Calculated properties

According to HSE06+D3(BJ), B4NP2As (Pmm2) has a ΔE_f of 0.22 eV atom⁻¹.